| Formula | Space group | Case | Method | Result |
|---|---|---|---|---|
| NiAl2O4 | I41/amd | Ta substituting for Al, 1 in 8 | PBEsol | substitution energy E_sub 1.29 eV |
| rhombohedral Ga₆Ge₅ | R3̄c, no. 167 | Al substitutional on Ga (AlGa), 1 out of 36 | LDA | theoretical E_gap (HOMO-LUMO) 0.000 eV |
| orthorhombic Nb₃N | Pnma, no. 62 | Hf substitutional on Nb (HfNb) (14-fold site), 1 out of 24 | r2SCAN | substitution energy E_sub -0.36 eV |
| orthorhombic Ca₂CdAsSb(100) surface | Cmc2₁, no. 36 | film 6.6 angstroms in thickness | PBEsol | theoretical minimum direct energy gap 0.283 eV |